| Crystal | Symmetry | Case | Theory | Remark | Result |
|---|---|---|---|---|---|
| trigonal Mg2BeZn3P4 | P-3m1 | (0001) surface | the study of adsorption in HSE06 (starting from r2SCAN's structures) | - | CO adsorption energy (HSE06) -0.50 eV |
| tetragonal Sm2Ge2O7 | P4_12_12 | V_O^{0} | r²SCAN | 4f moments left out | change in net spin moment caused by a single vacancy 0.00 μB |